Simulation summary

* amorphous GeSe2, reaction Se-Se + HCl → Se-Cl + H-Se of one molecule with one Se-Se bond, at one 2.35 Å bond picked as typical, with the attacked Se bonded to 1 Se and 1 Ge, and the leaving Se to 1 Se and 1 Ge at an angle of 99° to the bond: r2SCAN+rVV10 (remark: not checked against measurements; a learned potential made the glass) E(pre-reaction complex) − E(empty glass) − E(free molecule) -0.45 eV
* a-Nb₂O₅, reaction Nb-O + NH3 → Nb-NH2 + H-O of one molecule with one Nb-O bond, single typical site: bond length 2.05 Å, Nb under attack with 7 O neighbors, departing O with 2 Nb neighbors and a bond angle of 110°: r2SCAN on r2SCAN+rVV10 geometries (remark: not checked against measurements; a learned potential made the glass; other bonds change too; the search is unsure in glasses with a metal) E(pre-reaction complex) − E(empty glass) − E(free molecule) -0.39 eV